amorphous InGaZnO4, O atom (bonded to 1 In, 2 Ga and 1 Zn; 3.36 Å from the defect) at an O vacancy holding one H (charge -1; as H on metal; the missing O was bonded to 1 In, 2 Ga and 1 Zn; nearest metals Ga at 2.0 Å, Zn at 2.0 Å, Ga at 2.2 Å, In at 2.4 Å and Zn at 3.3 Å) / HSE06 on r2SCAN geometries (remark: such values missed their lab check; a learned potential made the glass; it may ionize in a larger cell; metals trap two of the electrons, and in HSE06 such forms are almost never as stable as charge +1) / ¹⁷O quadrupole coupling C_Q (eQV_zz/h) -3.36 MHz